gaseous CFBr2, name: dibromofluoromethyl radical
functional: ωB97X-D3(BJ)
distance between the carbon and fluorine atoms: 1.325 angstrom
centre-to-ligand C–Br distance: 1.871 angstrom
angle between two C–Br bonds: 118 °
Br–C–F valence angle: 114 °

gaseous CF2Cl, name: chlorodifluoromethyl radical
functional: ωB97X-D3(BJ)
centre-to-ligand C–F distance: 1.322 angstrom
distance between the carbon and chlorine atoms: 1.721 angstrom
Cl–C–F valence angle: 114 °
angle between two C–F bonds: 110 °